First-principles data

- VNi4Ga (P-1): DFT (r2SCAN) DOS near EF (about ±0.4 eV) 0.812 states/eV per atom, shear modulus (VRH average) 75.94 GPa, Hill-averaged Young's modulus 203.5 GPa, Poisson's ratio (Hill) 0.340, vL (polycrystal) 5.980 km s⁻¹, shear sound speed (polycrystalline) 2.947 km s⁻¹
- Sc6ZrS8 (Fm-3m), neutral point defect Zr(S) (5-fold site), supercell size: 30 atoms: MVS DOS near EF (about ±0.4 eV) 0.486 states/eV per atom